1. Si0.875Ge0.03125Sn0.09375/Si heterojunction on Si(001): HSE06 + SOC conduction band discontinuity ΔEc (positive if higher in Si) 0.018 eV, valence band discontinuity ΔEv (positive if higher in Si0.875Ge0.03125Sn0.09375) 0.427 eV, computed energy gap of Si0.875Ge0.03125Sn0.09375 0.678 eV, computed energy gap of Si 1.123 eV
2. F-43m AlP(110)/P-4m2 Ga2AsP(100) [zincblende (110)] heterojunction: r2SCAN+rVV10 with HSE06 band edges (remark: not checked against measurements) valence band discontinuity ΔEv (positive if higher in AlP) -1.09 eV, conduction band discontinuity ΔEc (positive if higher in AlP) -0.58 eV
3. Cmcm TiSi2(010) on Pnma Cs2S(100): r2SCAN+rVV10 with HSE06 band edges (remark: this method failed a lab check: a barrier's change between two metals on one substrate) Ec − EF at the interface 2.76 eV, EF − Ev at the interface 0.45 eV
4. α-In2Se3 monolayer (tetrahedral In down)/Sc(0001): r2SCAN+rVV10 (remark: the sheet didn't stay whole) energy per unit area to separate the interface into unrelaxed slabs 6.424 J/m2, interface distance d 1.641 Å, work function Φ of the contact 3.568 eV, vacuum level with the sheet relative to that without it 1.760 eV
5. P42/mnm RuO2(110) on P4mm PbTiO3(100): r2SCAN+rVV10 with HSE06 band edges (remark: this method failed a lab check: a barrier's change between two metals on one substrate) Ec − EF at the interface 1.58 eV, EF − Ev at the interface 1.28 eV
6. I-42d CuGaS2(101)/I-42d ZnSnSb2(101) heterojunction: r2SCAN+rVV10 with HSE06 band edges valence band discontinuity ΔEv (positive if higher in CuGaS2) -1.41 eV, conduction band discontinuity ΔEc (positive if higher in CuGaS2) 0.41 eV
7. Pnma Pd3B(010) on P42/mnm TiO2(110): r2SCAN+rVV10 with HSE06 band edges (remark: this method failed a lab check: a barrier's change between two metals on one substrate) Ec − EF at the interface 0.50 eV, EF − Ev at the interface 2.87 eV
8. Fm-3m Fe3Si(111)/C2/c Y2SiO5(10-1) interface: r2SCAN+rVV10 with HSE06 band edges (remark: this method failed a lab check: a barrier's change between two metals on one substrate) Ec − EF at the interface 2.30 eV, EF − Ev at the interface 4.26 eV